DFT results

trigonal NaSrGaF6 (P312)
functional: optB88-vdW
average volume per atom: 14.9 Å3/atom

rhombohedral PdNiF6 (R-3), +2.25% shear strain between [0001] and [11-20]
functional: DFT (PBEsol)
highest spin magnetic moment among all atomic sites: 1.546 μB
strain energy per atom: 1.087 meV/atom
τ_shear: 1.323 GPa

tetragonal VZnAl2 (I-4m2)
functional: PET-OMat-S (machine-learned potential)
average volume per atom: 14.6 Å3/atom

trigonal CdZn5Se2Te4 (P3m1)
functional: r2SCAN meta-GGA
remark: without LO-TO splitting
highest-frequency Γ mode without LO–TO splitting: 228 1/cm